Computed values

## alpha-cristobalite SiO₂ (101) surface, single silanol coverage 4.9 /nm², reaction O-Mo(NtBu)2(NMe2)* + H2O → O-Mo(NtBu)(NHtBu)(NMe2)(OH)* (addition across a double bond; following O-H* + Mo(NtBu)2(NMe2)2 → O-Mo(NtBu)2(NMe2)* + HNMe2; the grafted Mo is bonded to one O of the surface), 1.63 nm² cell
transition-state theory on HSE06-D3(BJ)//r²SCAN+rVV10 results
remark: not checked against measurements
base-10 logarithm of the rate constant (s⁻¹) at 300 °C, with the adsorbed state as the initial state: 7.0
base-10 logarithm of the rate constant (s⁻¹) at 400 °C, with the adsorbed state as the initial state: 7.9

## clean (0001) face of beta-Si₃N₄, etch step CHF3(g) → CHF (on 1 N) + 2 F (each on 1 Si), with the surface's Si-N parted, and Si-N and Si-N formed (CHF3 breaking its C-F bond), 1.50 nm² cell
transition-state theory on rev-vdW-DF2//r²SCAN+rVV10 results
remark: not checked against measurements; the surface is metastable, as it has a lower form
log10 rate constant for passage from the start of the path through the transition state (s⁻¹, T = 25 °C): 11.0
log10 rate constant for passage from the start of the path through the transition state (s⁻¹, T = 250 °C): 11.8
log10 rate constant for passage from the start of the path through the transition state (s⁻¹, T = 600 °C): 12.2